Computed values

When the initial uptake of HfCl4 after the inhibitor acetic acid (100 Pa; a full layer wherever it stays) on amorphous MoO3 slab model of molybdenum native oxide with 4.1 OH/nm² compared to an amorphous SiO2 slab with 4.1 OH/nm² (under 10 Pa of precursor) is calculated with transition-state theory on ωB97M-V//r²SCAN+rVV10 (no better than guessing on published processes) (remark: r2SCAN+rVV10 missed its lab check on sticking probabilities; first steps on ideal surfaces, not a film's selectivity; one patch of a glass that a learned potential made; the limits are for a further step that takes 1 s or no time; the slab has a lower form; this approach missed its lab check on selectivity; uptake on SiO2 may be too low; uptake on oxidised Mo is rough), the lower limit of log10 of the uptake rate on oxidized Mo over that on SiO2 at 150 °C is -6.0, the lower limit of log10 of the uptake rate on oxidized Mo over that on SiO2 at 250 °C is -8.2, the upper limit of lg(R_Mo,ox/R_SiO2) at T = 150 °C is 1.8 and the upper limit of lg(R_Mo,ox/R_SiO2) at T = 250 °C is 1.7.